Computed values

According to r2SCAN, Cu2 Nb1 Ni9 (P4/mmm) has a Nb magnetic moment of -0.06 μB and a Cu magnetic moment of 0.05 μB.

At the r2SCAN level, YHfRh (Pnma) shows a DOS at the Fermi level (SOC included) of 0.82 per eV per atom and a cohesive energy per atom with spin-orbit coupling (SOC) of 5.80 eV per atom.

According to r2SCAN, Li4 O6 Te1 Zn1 (C2) has a calculated lowest direct bandgap including spin-orbit interaction of 3.69 eV.

According to r2SCAN, YbNi2B2C (I4/mmm) has an interband contribution to ε2 at 0.5 eV of 67, an interband contribution to ε2 at 0.75 eV of 54, an interband contribution to ε2 at 1 eV of 34, an interband contribution to ε2 at 1.25 eV of 27, an interband contribution to ε2 at 1.5 eV of 25 and an interband contribution to ε2 at 2 eV of 19.

According to r2SCAN+rVV10, Ag1 As1 Cs1 Na1 (P2_1/m) has an energy offset between the first and second valence bands of 0.00 eV.

According to r2SCAN+rVV10 shifted to the HSE06 gap, C9H11CuNO3 (P-1) has a direct absorption edge (α = 1 μm⁻¹) of 4.16 eV, a calculated E_onset − Eg of 0.02 eV, a direct absorption edge (α = 10 μm⁻¹) of 4.16 eV, an optical absorption coefficient for vertical transitions at a wavelength of 589 nm of 0.00 per μm and an ideal solar conversion efficiency of a 0.5 micron thick PV cell without phonon-assisted absorption of 0.0 %.

According to r2SCAN, Cs1 P2 S7 V1 (C2) has a VB1–VB2 splitting in the spin channel of the VBM of 0.17 eV.

At the HSE06 level, Cu2PtO5 (C2/c) shows a largest unsigned sphere-projected magnetic moment among copper sites of 1.01 μB and a largest unsigned sphere-projected magnetic moment among oxygen sites of 0.43 μB.

At the r2SCAN shifted to the HSE06 gap level, EuBi(PO4)2 (I-4m2) shows a n(E ⊥ c) at 589 nm of 1.85 and a refractive index n in the crystallographic c direction at λ = 589 nm of 1.97.

According to r2SCAN, Co2AsTe (P-6m2) has a Co-site μ_spin magnitude (incl. SOC) of 1.41 μB and a total spin magnetization with SOC of 2.52 μB per formula unit.

At the r2SCAN level, Ge4 Sr3 Zn4 (Immm) shows a zz component of the Zn electric-field-gradient tensor in its principal axis system of -2.53 ×10²¹ V/m², a (Vxx − Vyy)/Vzz at the Zn site of 0.96, a magnitude of CQ(Zn) of 7.45 MHz and a highest pure quadrupole resonance frequency of zinc of 1.98 MHz.

At the r2SCAN level, Ti8NiPd3 (P4/mmm) shows a ΔHf of -0.41 eV per atom.

According to r2SCAN+U, Cu3Ni(OH)6Br2 (R-3m) has a formation energy relative to the convex hull of 0.0 meV/atom and a density of 4.31 g/cm³.

According to r2SCAN, Cu1 Ga1 Ni1 Zr1 (F-43m) has a bare Drude plasma energy of 3.45 eV, a first (lowest) plasmon energy of 15.31 eV, an interband absorption onset energy of 0.48 eV, a solar absorptivity of the opaque material of 49 %, a T_lum (film thickness 10 nm) of 32 % and an average interband contribution to Im(ε) in the 800–2500 nm range of 30.

In the lab, CoGe1.5S1.5 (alloy, skutterudite-type, ordered anions, R3) shows a density of 5.57 g/cm³ (298 K, X-ray density). According to r2SCAN, skutterudite Co2Ge3S3 has a G of 91.7 GPa, an elastic modulus (E) of 219 GPa, a Poisson ratio (ν) of 0.19, a density of 5.60 g/cm³, an inverse volume compressibility of 119 GPa and a Ranganathan–Ostoja-Starzewski anisotropy index of 0.07.

At the r2SCAN+rVV10 level, B1 C1 Nd2 (C2/m) shows a 11 component of the elastic stiffness tensor in Voigt notation of 63.0 GPa, a 12 component of the elastic stiffness tensor in Voigt notation of 26.4 GPa, a 13 component of the elastic stiffness tensor in Voigt notation of 23.6 GPa, a 22 component of the elastic stiffness tensor in Voigt notation of 108 GPa, a 23 component of the elastic stiffness tensor in Voigt notation of 25.1 GPa and a 33 component of the elastic stiffness tensor in Voigt notation of 183 GPa.

At the r2SCAN level, Zr2NiAl2 (C2/c) shows an average Zr Bader charge of 1.21 e, an average Ni Bader charge of -2.41 e and an average Al Bader charge of 0.00 e.

At the r2SCAN level, Co2 Pt2 Rh3 (Cmmm) shows a 3d orbital population per Co atom (occupied states) of 7.6, a Co 3d-band center vs. EF (occupied states) of -3.10 eV, a 4d orbital population per Rh atom (occupied states) of 8.2, a Rh 4d-band center vs. EF (occupied states) of -3.00 eV, a 5d orbital population per Pt atom (occupied states) of 9.0 and a Pt 5d-band center vs. EF (occupied states) of -3.49 eV.

At the r2SCAN level, Co3 N1 Nb3 (Fd-3m) shows a plasma frequency ωp of 2.28 eV, a root-mean-square Fermi velocity of 1.76 ×10⁵ m/s, a product of resistivity and mean free path of 18.8 ×10⁻¹⁶ Ω m² and a degree of spin polarization of the current of 26 %.

At the r2SCAN level, Ce1 F6 Hg1 (Fm-3m) shows a ΔHf of -3.02 eV per atom.

According to r2SCAN, Ga1 Nb1 O4 (C2/m) has a 4s orbital population per Ga atom (occupied states) of 0.5, an occupied Ga 4s band center relative to the valence band maximum of -5.51 eV, a 4p orbital population per Ga atom (occupied states) of 0.7, an occupied Ga 4p band center relative to the valence band maximum of -3.50 eV, a 4d orbital population per Nb atom (occupied states) of 2.5 and an occupied Nb 4d band center relative to the valence band maximum of -3.32 eV.

According to r2SCAN+U, Fe2 K6 O5 (Cm) has a K/G of 3.26, a vl of 4.25 km/s, a vt of 1.98 km/s, an average acoustic velocity of 2.23 km/s, a Debye temperature TD of 245 K and a minimum lattice contribution to the thermal conductivity of 0.62 W/m·K.

At the r2SCAN level, Y2Sc2CBi2 (I4/mmm) shows a bulk elastic modulus of 75 GPa.

According to r2SCAN, Nb5 Sb1 Si2 (I4/mcm) has a zz component of the Si electric-field-gradient tensor in its principal axis system of 2.11 ×10²¹ V/m², a (Vxx − Vyy)/Vzz at the Si site of 0.24, a zz component of the Sb electric-field-gradient tensor in its principal axis system of 7.96 ×10²¹ V/m², a (Vxx − Vyy)/Vzz at the Sb site of 0.00, a magnitude of CQ(Sb) of 104 MHz and a highest pure quadrupole resonance frequency of antimony of 31.3 MHz.

According to r2SCAN+U shifted to the HSE06 gap, B2 Cs2 O6 U1 (R-3m) has a static refractive index n(0) of 1.74, an ε∞ of 3.04, a refractive index n (λ = 589 nm) of 1.77, a Δn(λ → ∞) of 0.089, a birefringence value (Δn) at λ = 589 nm of 0.097 and an Abbe coefficient of 45.

According to r2SCAN, La1 N2 O1 Ta1 (P2_1/c) has a dNN(Ta–N) of 1.98 Å, a dNN(Ta–O) of 2.13 Å, a dNN(La–O) of 2.44 Å and a dNN(La–N) of 2.49 Å.

At the r2SCAN level, K2 O4 Pb1 Sr1 (P2/m) shows a dNN(Pb–O) of 2.15 Å, a dNN(Sr–O) of 2.49 Å and a dNN(K–O) of 2.69 Å.

At the r2SCAN level, Mo2 V1 (I4/mmm) shows a resistivity–mean free path product along the worst axis of 8.49 ×10⁻¹⁶ Ω m².

At the HSE06 level, Br5 Hg1 Mn1 Rb1 (C2/c) shows a calculated band gap Eg of 2.49 eV.

According to r2SCAN, Au1 Pt2 Sc5 (Pbam) has a Sc 3d PDOS at EF (states/eV/Sc atom) of 1.12, a Pt 5d PDOS at EF (states/eV/Pt atom) of 0.23 and an Au 5d PDOS at EF (states/eV/Au atom) of 0.063.

At the HSE06 level, C5H3ClCuN2O2 (Pbcm) shows a calculated lowest direct bandgap of 2.94 eV.

According to r2SCAN, O9 P3 Sb1 (C222_1) has a dNN(P–O) of 1.46 Å and a dNN(Sb–O) of 2.08 Å.